Calculated properties

r²SCAN gives the C54-TiSi2(001)/C54-TiSi2(001) interface containing F at an areal density of 3.4 × 10¹⁴ atoms/cm² (bottom layer first, close-packed atomic rows parallel, lattice parameters ordered a < b < c) (remark: an idealized interface) an average Bader charge of F atoms in the interlayer of -0.77 e, a nearest-neighbor F-Si distance (shortest) of 2.69 Å and a nearest-neighbor F-Ti distance (shortest) of 1.89 Å.
HSE06 on r²SCAN+rVV10 geometries gives B-substituted wurtzite GaN (4.17% cation-site substitution) ((0001) film, in-plane biaxial strain +3%, a single quasi-random Ga46B2N48 configuration, best (lowest) unconstrained path found for reversing P in 48 f.u.) (remark: not checked against measurements) an energy barrier to polarisation reversal, ΔE_b of 93.4 meV per formula unit.
r²SCAN ΔSCF on r²SCAN+rVV10 geometries predicts that a C atom (bonded to H, 2 C and Co; one of 5 alike) of intact adsorbed CoCp(CO)2 on bare a-InGaZnO4 surface (coverage = 0.86/nm2) (remark: not checked against measurements; one small patch, and a learned potential made the glass; a bond of the surface opens) has a core-level C 1s binding-energy shift (relative to C bonded to H, 2 C and Co in gaseous CoCp(CO)2) of -0.15 eV, an initial-state part of the C 1s shift (relative to C bonded to H, 2 C and Co in gaseous CoCp(CO)2) of 0.92 eV and a final-state (screening) part of the C 1s shift (relative to C bonded to H, 2 C and Co in gaseous CoCp(CO)2) of -1.07 eV.
r²SCAN+rVV10 predicts that the reaction Hf-O + H2O → Hf-OH + H-O of one molecule with one Hf-O bond in Hf2Si2O5N2 in non-crystalline form (for cleavage of one 2.21 Å bond selected for a low transition-state energy, where the attacked Hf has 6 O neighbors and the departing O has 3 Hf neighbors, with angles of 99° and 137° to the bond at that O) (remark: a learned potential made the glass; other bonds change too; the attacked bond doesn't fully break) has a ZPE of the transition state minus that of the free gas and the empty glass of -0.01 eV and a reaction-energy zero-point correction ΔZPE (free gas and pristine glass as reference) of 0.11 eV.
RPBE//rev-vdW-DF2 predicts that the surface reaction HF(ads) → F(ads) + H(ads) on Al/Rh-terminated RhAl(110) (remark: not checked against measurements) has an energy change of the surface reaction, each species adsorbed on its own of -0.88 eV.
r²SCAN+rVV10 predicts that an inhibitor layer of pivalic acid (bound by tBuCOOH → C5H9O2* + ½ H2) on clean Cu(111) surface (surface cell area 1.48 nm², 0.7 molecules nm⁻²) has a fractional coverage based on van der Waals radii of 0.20, a D_max of the openings in the layer of 9.2 Å and a mean top-atom height of the adsorbed molecules above the surface of 5.8 Å.
a mean-field microkinetic model on RPBE//rev-vdW-DF2 (worse than guessing on published processes) gives thermal ALD growth of Rh on Rh(111) from alternating pulses of [Rh(Me-amd)(CO)2] and H2O2 (doses: 10 Pa for 2 s then 100 Pa for 10 s, with 5 s purges, Me-amd: N,N'-dimethylacetamidinate) (remark: this model missed its lab check; depends on steps whose barriers are unknown; the model has no sink for the precursor's carbon, so any that stays limits growth; the window has gaps) a bottom of the ALD process temperature window, scan of 50–400 °C of 75 °C.
r²SCAN+rVV10 predicts that the reaction MoCl5 → MoCl5* (between the inhibitors) at a full inhibitor layer of iodoethane (bound by EtI → C2H4* + I* + ½ H2; 2.7 per nm²) on clean W(110) surface (surface cell area 1.48 nm²) (remark: not checked against measurements; the inhibitors move aside, over an unknown barrier; the top may be a constrained point on the way into the layer) has an E_TS − E(separated reactants) of -1.71 eV.
ωB97M-V/SMD//B3LYP-D4 gives the aqueous cleavage of the Ge-Cl bond of Ge(OH)3-Cl by HF with H3O⁺ (explicit solvation by 3 extra waters, 1 molar etchant in preassociated form, associative channel) (remark: this method missed its lab check) an in vacuo electronic energy contribution to the free energy of activation at 25 °C of 6.5 kJ/mol, a continuum solvation contribution to ΔG‡ at 25 °C of -44.9 kJ/mol, a zero-point vibrational energy (ZPVE) contribution to the Gibbs energy of activation at 25 °C of 24.4 kJ/mol, a thermal enthalpy term in the activation free energy at 25 °C of -3.4 kJ/mol and a −TΔ‡S (25 °C) of 60.7 kJ/mol.
LAK on r²SCAN geometries gives an O atom (bonded to 2 In and 2 Zn at 2.02 to 2.14 Å) in a-In-Zn-O (cation ratio In:Zn = 1:2) (quenched structure 1, no defects) (remark: such values missed their lab check; a learned potential made the glass) a NQCC C_Q for ¹⁷O of -1.61 MHz.
r²SCAN predicts that antipolar orthorhombic (Pbca) ZrO2 with Si on 6.25% of the cation sites (clamped to the polar phase's (111) plane at -2% biaxial strain, in its own lowest orientation, one quasi-random Zr30Si2O64 cell) (remark: not checked against measurements) has a shortest cell edge in the pseudocubic setting of 5.019 Å, a pseudocubic lattice parameter b_pc, with a_pc ≤ b_pc ≤ c_pc of 5.086 Å and a longest pseudocubic lattice parameter of 5.215 Å.
PBEsol on r²SCAN+rVV10 geometries gives an interstitial O at the 180° domain wall on (010) in polar orthorhombic (Pca21) Hf0.5Zr0.5O2 (Pbca-like wall with tetragonal mode reversed and polar layers in registry, layered cation order along c, q = -2, defect at (0.5, 0, 1) in the nonpolar parent cell, one defect per 53 Å² of wall, wall motion with O passing through the cation plane) (remark: not checked against measurements; the defect partly reverses its neighbours; the defect changes its form as the wall passes; a layer can be half reversed, so the wall's places are only nominal; the extra O can hold its layer partly reversed; a lower path may be missing; uncorrected for its images' field, which can attract the wall) a highest overall energy barrier for domain-wall motion past the defect in the easier direction of 0.935 eV and a maximum cumulative energy rise as the domain wall passes the defect, harder direction of 0.948 eV.
RPBE//r²SCAN+rVV10 predicts that the ligand transfer F* + Hacac → acac* + HF, which hands acac to a top Zr atom (originally bonded to 6 F) on beta-ZrF4 (-111) (1.80 nm² supercell) (remark: r2SCAN+rVV10 missed its lab check on barriers; a higher saddle may lie on the way; the barrier may be largely the molecule's release from another site) has a reaction barrier with respect to the adsorbed reactant of 1.07 eV, a transition-state energy vs. reactants at infinite separation of 0.95 eV, a backward barrier from the adsorbed product state of 0.09 eV and an effective activation energy E_a,eff (largest uphill climb from any state to a later one, desorption included) of 1.07 eV.
r²SCAN+rVV10 + spin-orbit coupling gives Ag_Pt in free-standing monolayer 1T-PtSe2 (remark: depends on the cell's size; such values missed their lab check) a transition level ε(-/2-) measured from the VBM of 1.91 eV, a transition level ε(-/2-) measured down from the CBM of -0.52 eV and a defect level ε(-1/-2) with respect to the vacuum level of -3.84 eV.
r²SCAN gives a technetium-for-indium substitution (TcIn) in c-indium(III) oxide (lowest formation energy configuration for each q) (remark: not checked against measurements) a charge-state +3 relaxation volume, Fermi level pinned to the valence band edge of 1.3 Å^3 and a relaxation volume at charge +3, Fermi level at the bottom of the conduction band of 17.5 Å^3.
LDA predicts that ZrO2 doped with 12.5% V (cation-site basis) in the polar orthorhombic Pca2_1 phase, with 3.12% cation vacancies (cation-site basis) as charge compensation (at zero stress, single quasirandom Zr27V4O64 supercell without domain walls, tensor axes: 1 long axis, 3 along P (P = 0 in fluorite)) (remark: not checked against measurements) has a substrate-clamped piezoelectric response d33,f along c of -5.34 pm/V.